First-principles data

Calculations on Sr3Ga3Ge2TaO14 (space group P321, No. 150) with HSE06 yield an average volume per atom of 13.7 Å^3/atom.

With r2SCAN+rVV10, we obtain for Bi2Sn4Se7 (space group C2/m) an average volume per atom of 28.4 Å^3/atom.

With r2SCAN, we obtain for ThCr2Si2-type Co2ScSi2 an average volume per atom of 13.4 Å^3/atom.

Calculations on ordered Mg0.25Cd0.75Se (space group I-42m, No. 121) with r2SCAN+rVV10 yield an average volume per atom of 27.8 Å^3/atom.

Calculations on K3Ta(O2)4 (space group I-42m) with HSE06 yield an average volume per atom of 15.6 Å^3/atom.

With r2SCAN, we obtain for CoSi4 (space group I4/mmm, No. 139) an average volume per atom of 13.9 Å^3/atom.

With HSE06, we obtain for CdLi2O2 (space group P-3m1, No. 164) an average volume per atom of 10.1 Å^3/atom.

With HSE06, we obtain for Al2Zn3S6 (space group R3, No. 146) an average volume per atom of 21.1 Å^3/atom.